r²SCAN+rVV10 run on Ag(111) on LaAlO3(10−10) (rhombohedral perovskite structure) (remark: this method failed a lab check: a work of adhesion's change between two substrates) finished: interfacial work of separation = 0.72 J/m², metal–substrate work of adhesion Wa (not exceeding 2σ_metal) = 0.72 J/m², contact angle = 115 degrees
r²SCAN+rVV10 run on Cr (110) on Ti-terminated tetragonal perovskite-type PbTiO₃ (100) (remark: this method failed a lab check: a work of adhesion's change between two substrates) finished: interfacial work of separation = 1.91 J/m², metal–substrate work of adhesion Wa (not exceeding 2σ_metal) = 1.91 J/m², contact angle = 113 degrees
r²SCAN+rVV10 run on HfSe₂ (0001) [P3̄m1]/AgAlTe₂ (101) [I4̄2d] finished: interfacial work of separation = 0.19 J/m², shortest nearest-neighbor distance across the interface = 3.59 angstrom, interface dipole = 0.11 eV
r²SCAN+rVV10 run on Cu (100) [Fm3̄m]/CsPbF₃ (100) [Pm3̄m] (remark: this method failed a lab check: work of separation) finished: interfacial work of separation = 0.53 J/m²
r²SCAN+rVV10 run on P-6m2 LiPd(10-10) on P6/mmm YSi2(10-11) finished: interfacial work of separation = 3.01 J/m², shortest nearest-neighbor distance across the interface = 2.34 angstrom, contact potential difference = 0.47 eV
r²SCAN+rVV10 run on TiAl (101) on SrO-terminated cubic perovskite-type SrTiO₃ (001) (remark: the interface didn't stay intact; this method failed a lab check: a work of adhesion's change between two substrates) finished: interfacial work of separation = 1.32 J/m², metal–substrate work of adhesion Wa (not exceeding 2σ_metal) = 1.32 J/m², contact angle = 111 degrees
r²SCAN+rVV10 run on Ta (110) [Im3̄m]/CuGaS₂ (101) [I4̄2d] (remark: this method failed a lab check: work of separation) finished: interfacial work of separation = 2.89 J/m²
r²SCAN+rVV10 run on Ta (110) on ZrO₂ (101) (tetragonal zirconia type) (remark: this method failed a lab check: a work of adhesion's change between two substrates) finished: interfacial work of separation = 2.40 J/m², metal–substrate work of adhesion Wa (not exceeding 2σ_metal) = 2.40 J/m², contact angle = 99 degrees
r²SCAN+rVV10 run on Fm-3m ScSe(100) on Pnma Sr2Ge(100) (remark: this method failed a lab check: work of separation) finished: interfacial work of separation = 0.55 J/m²
r²SCAN+rVV10 run on ZnPdF₆ (011̄2) [R3̄]/ScTaO₄ (010) [P2/c] finished: interfacial work of separation = 0.65 J/m², shortest nearest-neighbor distance across the interface = 2.19 angstrom, interface dipole = 0.29 eV
r²SCAN+rVV10 run on Fd-3m YRh2(110) on Pnma YFeO3(100) (remark: this method failed a lab check: work of separation) finished: interfacial work of separation = 2.54 J/m²
r²SCAN+rVV10 run on GeS (100) [Pnma]/MgCN₂ (112̄0) [R3̄m] finished: interfacial work of separation = 0.37 J/m², shortest nearest-neighbor distance across the interface = 2.87 angstrom, interface dipole = 0.09 eV
r²SCAN+rVV10 run on Cr₂AlC (101̄0) [P6₃/mmc]/RuO₂ (100) [P4₂/mnm] finished: interfacial work of separation = 2.60 J/m², shortest nearest-neighbor distance across the interface = 1.74 angstrom, contact potential difference = -1.37 eV
r²SCAN+rVV10 run on Mo (110) on TiO₂ (101) (anatase type) (remark: this method failed a lab check: a work of adhesion's change between two substrates) finished: interfacial work of separation = 1.83 J/m², metal–substrate work of adhesion Wa (not exceeding 2σ_metal) = 1.83 J/m², contact angle = 117 degrees
r²SCAN+rVV10 run on Rh (111) on thortveitite-type Sc₂Si₂O₇ (110) (remark: this method failed a lab check: a work of adhesion's change between two substrates) finished: interfacial work of separation = 1.12 J/m², metal–substrate work of adhesion Wa (not exceeding 2σ_metal) = 1.12 J/m², contact angle = 125 degrees
r²SCAN+rVV10 run on Re (0001) on rock salt-type TaC (110) finished: interfacial work of separation = 5.80 J/m², metal–substrate work of adhesion Wa (not exceeding 2σ_metal) = 5.80 J/m², contact angle = 36 degrees, vertical distance across the interface = 2.07 angstrom
r²SCAN+rVV10 run on MgH₂ (100) [P4₂/mnm]/RuGa₂ (111) [Fddd] finished: interfacial work of separation = 1.26 J/m², shortest nearest-neighbor distance across the interface = 1.65 angstrom, interface dipole = -0.44 eV
r²SCAN+rVV10 run on Fm-3m CoSi2(111) on Fm-3m Ag(111) finished: interfacial work of separation = 2.31 J/m², shortest nearest-neighbor distance across the interface = 2.45 angstrom, contact potential difference = 0.67 eV
r²SCAN+rVV10 run on AlSb (110) [F4̄3m]/ZrO₂ (100) [P4₂/nmc] finished: interfacial work of separation = 1.12 J/m², shortest nearest-neighbor distance across the interface = 1.76 angstrom, interface dipole = 2.48 eV
r²SCAN+rVV10 run on P-4m2 CdZnTe2(112) [zincblende (110)] on Cc Cu2SiS3(010) finished: interfacial work of separation = 0.28 J/m², shortest nearest-neighbor distance across the interface = 2.42 angstrom, interface dipole = -0.27 eV
r²SCAN+rVV10 run on I4/mmm Gd2BiO2(001) on Fm-3m ZrO2(110) (remark: this method failed a lab check: work of separation) finished: interfacial work of separation = 1.49 J/m²
r²SCAN+rVV10 run on NbAs (103) [I4₁md]/KNdS₂ (101̄4) [R3̄m] (remark: this method failed a lab check: work of separation) finished: interfacial work of separation = 0.57 J/m²
r²SCAN+rVV10 run on Si₃N₄ (101̄0) [P6₃/m]/MgO (100) [Fm3̄m] finished: interfacial work of separation = 2.10 J/m², shortest nearest-neighbor distance across the interface = 1.69 angstrom, interface dipole = 3.91 eV
r²SCAN+rVV10 run on C2/m NbTe2(10-1) on Fd-3m La2Hf2O7(110) (remark: this method failed a lab check: work of separation) finished: interfacial work of separation = 0.38 J/m²